Simulation summary

formula, space group, case, theory, result
monoclinic C₆H₁₀S₂, "P2₁/c, No. 14", biaxially strained by -0.75% in the (001) plane, HSE06+D3, calculated minimum direct band gap 4.696 eV; directional harmonic mean hole mass ⟨1/mh*⟩⁻¹ 1.393 mₑ
monoclinic GeTl₂S₄, "C2/m, No. 12", -, DFT (r2SCAN), ρ 6.146 g/cm^3; average nearest-neighbour interatomic distance 2.584 angstrom; a-axis length 13.37 angstrom; lattice parameter b 4.004 angstrom; c-axis length 6.670 angstrom; β (conventional cell) 112.7 deg
Co3N, P6322, -, hybrid DFT (HSE06), net magnetization 1.0 Bohr magnetons per atom
triclinic C₉H₆AuClN₃PS₃, "P1̄, No. 2", -, HSE06+D3, longest C bond length in the first coordination shell 1.312 angstrom
trigonal HfVMo₂N₄, "P3m1, No. 156", -, RPA@r²SCAN, enthalpy of formation -0.8 eV per atom
B2 CuZr, -, -, AM05, DOS near EF (about ±0.2 eV) 1.402 states/eV per atom; average Fermi velocity 2.953 10⁵ m/s
monoclinic lithium nickelate, "C2/c, No. 15", -, CHGNet 0.3.0 (machine-learned potential), volume per atom 9 Å³/atom
C14H10, P21, at 1 GPa, HSE06+D3, longest H bond length in the first coordination shell 1.084 angstrom; ΔV/V0 -7.338 %